polar o-phase HfO2 (Pca21, No. 29) with anion-site fractions of 1.56% N and 1.56% H, no applied stress, Hf32O62NH model cell, single-domain crystal, axis convention: 1 the longest axis, 3 parallel to P on the fluorite-referenced branch | HSE06 (remark: not checked against measurements) | second-order elastic constant C11: 387 GPa | second-order elastic constant C22: 420 GPa | second-order elastic constant C33: 419 GPa | second-order elastic constant C23: 135 GPa | second-order elastic constant C13: 110 GPa | second-order elastic constant C12: 146 GPa
zinc-blende BP, tungsten interstitial (W_i), uncharged defects, concentration 1×10^20 cm^-3 | r²SCAN + T-matrix and Boltzmann transport (remark: this method missed its lab check; rough, as a distortion around the defect is nearly unstable; its structure depends on the supercell's size) | mean defect-induced phonon scattering rate at 1.5 THz: 8.0 ns⁻¹ | mean defect-induced phonon scattering rate at 2 THz: 73 ns⁻¹ | mean defect-induced phonon scattering rate at 3 THz: 390 ns⁻¹ | mean defect-induced phonon scattering rate at 4 THz: 350 ns⁻¹ | mean defect-induced phonon scattering rate at 6 THz: 330 ns⁻¹ | mean defect-induced phonon scattering rate at 8 THz: 220 ns⁻¹